- negatively charged NV center in diamond with a ¹³C abundance of 0.8%: PBE (216 sites) and PyCCE isotropic ¹³C hyperfine coupling constant A_iso at C1 119 MHz, nuclear memory count per defect centre 0.281, inhomogeneous dephasing time T_2* 2.29 µs, T_2 (Hahn echo) 1.22 ms
- MgTiN2 in R-3m: r2SCAN+rVV10 heat of formation -1.6 eV atom⁻¹
- Sr3MgTa2O9 in P-3c1: r2SCAN ρ 6.86 g/cc, energy above the convex hull of competing phases -54 meV/atom, cohesion energy 6.56 eV atom⁻¹
- 3R-Lu2CCl2: optB86b-vdW V/N 20 Å³/atom